Simulation summary

a free-standing (210) film of 7 cation layers cut from antipolar orthorhombic (Pbca) Hf0.5Zr0.5O2 (indexed on a 10.0 × 5.2 × 5.1 Å cell, Hf and Zr in alternate planes, bare) was studied in r2SCAN+rVV10 (remark: the same calculation in HSE06 missed its lab check; the k-mesh can miss a band edge), where its bulk-based ionization potential (IP) of the surface with higher E_vac equals 6.51 eV and its E_vac − E_VBM(bulk) on the side with the lower vacuum level equals 6.27 eV. a polar o-phase (Pca21) HfO2 (111) film with 3 layers of metal ions and vacuum on both sides (polar axis along c, 4 H2O adsorbed on each surface per 45 Å² cell) was studied in one-shot HSE06 on r2SCAN+rVV10 orbitals and geometries (remark: not checked against measurements; some molecules are loosely bound and turn easily; sensitive to the arrangement of H; the k-mesh can miss a band edge), where its ionisation energy EI on the P+ side equals 5.97 eV, its ionization potential of the negatively polarized surface equals 8.43 eV, its electron affinity χ of the positively poled surface equals 0.86 eV, its electron affinity E_vac − EC on the side with negative bound polarization charge equals 3.32 eV and its theoretical electronic band gap (counting any surface states) equals 5.1 eV. an M-phase (P21/c) ZrO2 (010) film with 6 layers of metal ions and vacuum on both sides (2 HF adsorbed on each surface per 27 Å² cell) was studied in r2SCAN+rVV10 (remark: the same calculation in HSE06 missed its lab check; sensitive to the arrangement of H; the k-mesh can miss a band edge), where its bulk-referenced ionization potential (average of the two surfaces) equals 7.61 eV.